Computed values

Q: What does r²SCAN give for a (010)-oriented surface of Ir5PtBeZnAl4 in Imm2 (remark: on the IrPtBeZn side of (010), with the saddle 0.12 eV below the gas)?
A: The energy barrier for dissociating gaseous H2O on the surface (r²SCAN) is 0.00 eV.

Task: estimate the r²SCAN result for the (111) surface of fluorite-type CoSi2 in Fm-3m (remark: on (111), O next to Si, H to Co).
Answer: energy barrier for dissociating gaseous H2O on the surface (r²SCAN) 0.04 eV, r²SCAN barrier height ΔE‡ for dissociating adsorbed H2O 0.35 eV and DFT-r2SCAN transition-state energy for bond cleavage in H2O 0.04 eV

Task: estimate the r²SCAN result for a (010)-oriented surface of Cu2GaS3 in Fdd2 (remark: on the CuGaS2 side of (010), with the saddle 0.14 eV below the gas).
Answer: energy barrier for dissociating gaseous H2O on the surface (r²SCAN) 0.00 eV

Task: estimate the r²SCAN result for a (0001)-oriented surface of Zr2Au2N in R-3m (remark: on (0001), next to Au).
Answer: energy barrier for dissociating gaseous H2O on the surface (r²SCAN) 1.29 eV, r²SCAN barrier height ΔE‡ for dissociating adsorbed H2O 1.59 eV and DFT-r2SCAN transition-state energy for bond cleavage in H2O 1.29 eV

Task: estimate the r²SCAN result for the (311) surface of Pt8Al in C2/m (remark: on (311), with the saddle 0.30 eV below the gas).
Answer: energy barrier for dissociating gaseous H2O on the surface (r²SCAN) 0.00 eV

Q: What does r²SCAN give for the (0001) surface of Ta3Ge2C2 in P-3m1 (remark: on (0001), next to Ge)?
A: The energy barrier for dissociating gaseous H2O on the surface (r²SCAN) is 0.56 eV, the DFT-r2SCAN transition-state energy for bond cleavage in H2O is 0.56 eV and the final-state energy for H2O dissociation onto adjacent sites (r2SCAN) is -0.37 eV.

Q: What does r²SCAN give for a (0001)-oriented surface of Hf2TiAu2C2 in R-3m (remark: on (0001), next to Au)?
A: The energy barrier for dissociating gaseous H2O on the surface (r²SCAN) is 1.29 eV, the r²SCAN barrier height ΔE‡ for dissociating adsorbed H2O is 1.56 eV and the DFT-r2SCAN transition-state energy for bond cleavage in H2O is 1.29 eV.

Q: What does r²SCAN give for a (10-10)-oriented surface of Ni6BP2 in P-62m (remark: on (10−10), next to Ni)?
A: The energy barrier for dissociating gaseous H2O on the surface (r²SCAN) is 0.28 eV, the r²SCAN barrier height ΔE‡ for dissociating adsorbed H2O is 0.83 eV, the DFT-r2SCAN transition-state energy for bond cleavage in H2O is 0.28 eV and the final-state energy for H2O dissociation onto adjacent sites (r2SCAN) is -0.78 eV.

Q: What does r²SCAN give for a (001)-oriented surface of Ta2WPd in P4/nmm (remark: on (001), next to Pd)?
A: The energy barrier for dissociating gaseous H2O on the surface (r²SCAN) is 0.41 eV, the r²SCAN barrier height ΔE‡ for dissociating adsorbed H2O is 0.87 eV, the DFT-r2SCAN transition-state energy for bond cleavage in H2O is 0.41 eV and the final-state energy for H2O dissociation onto adjacent sites (r2SCAN) is -0.54 eV.

Task: estimate the r²SCAN result for a (001)-oriented surface of Hf3Au2N2 in Pmmn (remark: on (001), next to Au).
Answer: energy barrier for dissociating gaseous H2O on the surface (r²SCAN) 1.09 eV, r²SCAN barrier height ΔE‡ for dissociating adsorbed H2O 1.45 eV, DFT-r2SCAN transition-state energy for bond cleavage in H2O 1.09 eV and final-state energy for H2O dissociation onto adjacent sites (r2SCAN) 0.51 eV

Task: estimate the r²SCAN result for a (0001)-oriented surface of WRu in P-3m1 (remark: on (0001), next to Ru).
Answer: energy barrier for dissociating gaseous H2O on the surface (r²SCAN) 0.48 eV, r²SCAN barrier height ΔE‡ for dissociating adsorbed H2O 0.88 eV, DFT-r2SCAN transition-state energy for bond cleavage in H2O 0.48 eV and final-state energy for H2O dissociation onto adjacent sites (r2SCAN) -0.67 eV

Task: estimate the r²SCAN result for a (001)-oriented surface of Ir2Au4Be3 in I4/mmm (remark: on (001), next to Au).
Answer: energy barrier for dissociating gaseous H2O on the surface (r²SCAN) 1.45 eV, r²SCAN barrier height ΔE‡ for dissociating adsorbed H2O 1.68 eV, DFT-r2SCAN transition-state energy for bond cleavage in H2O 1.45 eV and final-state energy for H2O dissociation onto adjacent sites (r2SCAN) 0.87 eV

Q: What does r²SCAN give for the (112) surface of Ru4Zn2SnGe in P4/mmm (remark: on (112), next to Ru)?
A: The energy barrier for dissociating gaseous H2O on the surface (r²SCAN) is 0.22 eV, the r²SCAN barrier height ΔE‡ for dissociating adsorbed H2O is 0.68 eV and the DFT-r2SCAN transition-state energy for bond cleavage in H2O is 0.22 eV.

Task: estimate the r²SCAN result for the (11-20) surface of Ru3IrZnGa3 in R-3m (remark: on the RuIrZnGa side of (11−20), nearest to Ir and Ru).
Answer: energy barrier for dissociating gaseous H2O on the surface (r²SCAN) 0.22 eV, r²SCAN barrier height ΔE‡ for dissociating adsorbed H2O 0.72 eV and DFT-r2SCAN transition-state energy for bond cleavage in H2O 0.22 eV

Task: estimate the r²SCAN result for the (301) surface of Ni4Cu4Al in I4/mmm (remark: on (301), O next to Al, H to Al and Ni).
Answer: energy barrier for dissociating gaseous H2O on the surface (r²SCAN) 0.03 eV, r²SCAN barrier height ΔE‡ for dissociating adsorbed H2O 0.50 eV and DFT-r2SCAN transition-state energy for bond cleavage in H2O 0.03 eV

Q: What does r²SCAN give for a (010)-oriented surface of Na2PdPtCuAg in P21/m (remark: on (010), with the saddle 0.20 eV below the gas)?
A: The energy barrier for dissociating gaseous H2O on the surface (r²SCAN) is 0.00 eV.

Task: estimate the r²SCAN result for a (10-10)-oriented surface of Nb2CP MAX phase (remark: on (10−10), with the saddle 0.27 eV below the gas).
Answer: energy barrier for dissociating gaseous H2O on the surface (r²SCAN) 0.00 eV

Q: What does r²SCAN give for a (001)-oriented surface of TiMo2Sb in P4/nmm (remark: on (001), next to Sb)?
A: The energy barrier for dissociating gaseous H2O on the surface (r²SCAN) is 1.79 eV, the r²SCAN barrier height ΔE‡ for dissociating adsorbed H2O is 1.91 eV, the DFT-r2SCAN transition-state energy for bond cleavage in H2O is 1.79 eV and the final-state energy for H2O dissociation onto adjacent sites (r2SCAN) is 1.30 eV.

Q: What does r²SCAN give for a (031)-oriented surface of Co2MoN3 in Imm2 (remark: on the N side of (031), O next to Co, H to Co and N)?
A: The energy barrier for dissociating gaseous H2O on the surface (r²SCAN) is 0.47 eV, the r²SCAN barrier height ΔE‡ for dissociating adsorbed H2O is 0.79 eV and the DFT-r2SCAN transition-state energy for bond cleavage in H2O is 0.47 eV.

Q: What does r²SCAN give for a (0001)-oriented surface of CoRuAu in P3m1 (remark: on the second side of (0001), next to Au)?
A: The energy barrier for dissociating gaseous H2O on the surface (r²SCAN) is 1.92 eV, the r²SCAN barrier height ΔE‡ for dissociating adsorbed H2O is 2.16 eV, the DFT-r2SCAN transition-state energy for bond cleavage in H2O is 1.92 eV and the final-state energy for H2O dissociation onto adjacent sites (r2SCAN) is 1.73 eV.

Q: What does r²SCAN give for a (100)-oriented surface of Sr4Sn2RuO10 in P21/c (remark: on (100), with the saddle 1.01 eV below the gas)?
A: The energy barrier for dissociating gaseous H2O on the surface (r²SCAN) is 0.00 eV.

Task: estimate the r²SCAN result for a (0001)-oriented surface of In5Zr5Nb4N6 in P3m1 (remark: on the second side of (0001), next to In).
Answer: energy barrier for dissociating gaseous H2O on the surface (r²SCAN) 0.66 eV, r²SCAN barrier height ΔE‡ for dissociating adsorbed H2O 0.95 eV, DFT-r2SCAN transition-state energy for bond cleavage in H2O 0.66 eV and final-state energy for H2O dissociation onto adjacent sites (r2SCAN) -0.12 eV

Task: estimate the r²SCAN result for a (001)-oriented surface of Nb2ReRuAu2 in Pmma (remark: on (001), next to Au).
Answer: energy barrier for dissociating gaseous H2O on the surface (r²SCAN) 1.61 eV, r²SCAN barrier height ΔE‡ for dissociating adsorbed H2O 1.85 eV, DFT-r2SCAN transition-state energy for bond cleavage in H2O 1.61 eV and final-state energy for H2O dissociation onto adjacent sites (r2SCAN) 1.43 eV

Q: What does r²SCAN give for a (111)-oriented surface of NiPt in Fd-3m (remark: on the Ni3Pt side of (111), with the saddle 0.16 eV below the gas)?
A: The energy barrier for dissociating gaseous H2O on the surface (r²SCAN) is 0.00 eV.

Q: What does r²SCAN give for a (01-18)-oriented surface of Zr4C3N in R-3m (remark: on (01−18), with the saddle 0.53 eV below the gas)?
A: The energy barrier for dissociating gaseous H2O on the surface (r²SCAN) is 0.00 eV.

Q: What does the study of a molecule's splitting in DFT (r2SCAN, on a path from the gas that only a learned potential relaxed) give for a (0001)-oriented surface of Ca2LaBi2OSe5 in P3m1 (remark: on the O side of (0001))?
A: The energy barrier for dissociating gaseous H2O on the surface (r²SCAN) is 0.00 eV.

Task: estimate the r²SCAN result for a (010)-oriented surface of Pd13Tl3 in Amm2 (remark: on the Pd side of (010), next to Pd).
Answer: energy barrier for dissociating gaseous H2O on the surface (r²SCAN) 0.26 eV, r²SCAN barrier height ΔE‡ for dissociating adsorbed H2O 0.73 eV, DFT-r2SCAN transition-state energy for bond cleavage in H2O 0.26 eV and final-state energy for H2O dissociation onto adjacent sites (r2SCAN) -0.40 eV

Task: estimate the r²SCAN result for the (110) surface of Ni5Zn6Ga2 in I-43m (remark: on (110), O next to Zn, H to Ni).
Answer: energy barrier for dissociating gaseous H2O on the surface (r²SCAN) 0.47 eV, r²SCAN barrier height ΔE‡ for dissociating adsorbed H2O 0.88 eV and DFT-r2SCAN transition-state energy for bond cleavage in H2O 0.47 eV

Task: estimate the r²SCAN result for a (100)-oriented surface of Rh2Ir2Si3As in P21/c (remark: on (100), O next to As, H to Rh).
Answer: energy barrier for dissociating gaseous H2O on the surface (r²SCAN) 1.24 eV, r²SCAN barrier height ΔE‡ for dissociating adsorbed H2O 1.52 eV, DFT-r2SCAN transition-state energy for bond cleavage in H2O 1.24 eV and final-state energy for H2O dissociation onto adjacent sites (r2SCAN) 0.12 eV

Q: What does r²SCAN give for a (0001)-oriented surface of Ta2HgC in P-3m1 (remark: on (0001), nearest to Hg)?
A: The energy barrier for dissociating gaseous H2O on the surface (r²SCAN) is 1.36 eV, the r²SCAN barrier height ΔE‡ for dissociating adsorbed H2O is 1.56 eV and the DFT-r2SCAN transition-state energy for bond cleavage in H2O is 1.36 eV.

Task: estimate the r²SCAN result for a (010)-oriented surface of Ni4IrN in Cmmm (remark: on (010), O next to Ni, H to N).
Answer: energy barrier for dissociating gaseous H2O on the surface (r²SCAN) 0.59 eV, r²SCAN barrier height ΔE‡ for dissociating adsorbed H2O 0.87 eV, DFT-r2SCAN transition-state energy for bond cleavage in H2O 0.59 eV and final-state energy for H2O dissociation onto adjacent sites (r2SCAN) 0.40 eV

Q: What does r²SCAN give for the (100) surface of Ni2Zn3Si in Fd-3m (remark: on the Ni2Zn side of (100), O next to Ni and Zn, H to Ni)?
A: The energy barrier for dissociating gaseous H2O on the surface (r²SCAN) is 0.30 eV, the r²SCAN barrier height ΔE‡ for dissociating adsorbed H2O is 0.85 eV and the DFT-r2SCAN transition-state energy for bond cleavage in H2O is 0.3 eV.